Simulation summary

## ZrMn₃In₆ [Pm]
r2SCAN meta-GGA results
density of states within about 0.4 eV of the Fermi level: 0.506 states/eV per atom
spin polarisation near the Fermi level: -24.85 %
largest spin moment on one atom: 4.153 μB
energy of mixing from Mn2In3 and Zr2In3 in the P4/m structure: -2.584 meV/atom

## InGaSSe [P3m1], nanosheet, 1 layer
r2SCAN+D3(BJ)-ATM results
remark: doubtful
ionization potential: 6.14 eV

## YRu₂Ga₂B [P4/mmm], Co_{Ru} center, 1 in 8
BLYP results
density of states within about 0.4 eV of the Fermi level: 0.407 states/eV per atom

## SrPt₆Ga₄ [P6̄m2]
r2SCAN meta-GGA results
density of states within about 0.4 eV of the Fermi level: 0.347 states/eV per atom

## BaPd2Sb2, (100) film, about 7 Å thick
r2SCAN meta-GGA results
calculated band gap: 0.00 eV

## IrIn5 [Pmma]
HSE06 hybrid DFT results
density of states within about 0.4 eV of the Fermi level: 0.296 states/eV per atom

## TaW₃Mo₂N₆ [Cm], Ta_{W}× center (site 3 of 3), 36-atom cell, from the pure elements
HSE06 hybrid DFT results
remark: doubtful: it includes the strain energy of another functional's geometry
defect formation energy: -2.69 eV

## TaGeSb, (100)-oriented film, about 7 Å thick (on the ordered crystal's own axes), with V for the outermost Ta
r2SCAN meta-GGA results
density of states within about 0.2 eV of the Fermi level: 0.334 states/eV per atom
spin polarisation near the Fermi level: -45.17 %
largest spin moment on one atom: 1.970 μB